First-principles data

With r2SCAN meta-GGA, we obtain for the (100) surface of Eu3Ag2 (P4/mbm) (ending in Ag over Eu) a work function φ of 2.84 eV. Calculations on Sr on Ag's site in AgAsTeO6 (P-31c) with r2SCAN with HSE06 band edges (remark: further charges may be stable) yield an ε(1+/0) − E_v of 2.05 eV and an E_c − ε(1+/0) of 0.06 eV.